Crystal	Space group	Case	Method	Remark	Result
hexagonal Li2Fe3TeO8	P6_3mc	+2.25% biaxial strain in the (0001) plane, other dimensions held	PBE	doubtful	near-Fermi-level density of states (DOS, window half-width ≈ 0.4 eV) 0.470 states/eV per atom; strain energy 6.785 meV atom⁻¹
cubic Al4AsP3	P-43m	-	PET-MAD-S 1.6 (machine-learned potential)	-	lowest optical phonon frequency at Γ (imaginary shown as negative) 125.8 cm-1
trigonal CdMg3S2Se2	P3m1	at 8 GPa	RPBE	-	bulk elastic modulus 76 GPa
rhombohedral yttrium orthoaluminate	R32	-3% uniaxial strain along [0001], other dimensions held	SCAN	-	m_e* 0.56 mₑ
LaCu2In	Fm-3m	-3% uniaxial strain along [111]	PET-OMat-S (machine-learned potential)	without LO-TO splitting	maximum zone-center phonon frequency (no LO-TO splitting) 149 cm-1
Ti2HfCN2	Imm2	+1% uniaxial strain along [100]	LAK	-	near-Fermi-level density of states (DOS, window half-width ≈ 0.2 eV) 0.346 states/eV per atom
FePtNi2	P2/m	+0.75% biaxial strain in the (010) plane	PBEsol	-	computed E_gap 0.0 eV
CdNiO2	R-3m	+2.4% biaxial strain in the (0001) plane	PBE+U	-	largest on-site spin moment 1.732 μ_B; strain energy 10.16 meV atom⁻¹; average in-plane normal stress (+ tensile, − compressive) 5.633 GPa